Computed values

## MoNbS4 (#8), two-dimensional crystal, 2 layers
DFT-LDA results
N(E) within ~0.2 eV of EF: 0.499 states/eV per atom

## Na2SeO4 (#70), neutral Na self-interstitial (Na_i), 28-atom cell
SCAN results
cell spin magnetic moment: 1 μB
largest single-site spin moment (m_max): 0.289 μB